[MS2] tetragonal TiGeO4 in P-4m2: cell volume per atom = 9.8 Å³/atom
[GGA-PBEsol] rhombohedral potassium sodium niobate in R3m: cell volume per atom = 12.6 Å³/atom
[rigid-ion Morse (force field)] orthorhombic TiSi2O6 in C222, at 3 GPa: cell volume per atom = 15.1 Å³/atom
[r2SCAN meta-GGA] hexagonal ScZn2Te3Cl in P-6m2: cell volume per atom = 24.2 Å³/atom